## Zn8S3Se4Te in P3m1, Ga substituting for Zn (site 2 of 8), 1 in 24
DFT-PBEsol results
substitution energy: 1.41 eV

## ScZr2PdCu2Al3 in Amm2, Cd-for-Pd substitution (Cd_Pd), substituted fraction x = 1/4
DFT (r2SCAN) results
substitution energy: 2.33 eV

## SbBO3, P-for-Sb substitution (P_Sb) in a sheet, substituted fraction x = 1/6
DFT (LDA) results
remark: doubtful: it includes the strain energy of another functional's geometry
substitution energy: -0.48 eV

## MgAg2Ga5 in Pbam, Si-for-Ga substitution (Si_Ga) (site 2 of 3), substituted fraction x = 1/20
DFT-PBEsol results
substitution energy: 0.55 eV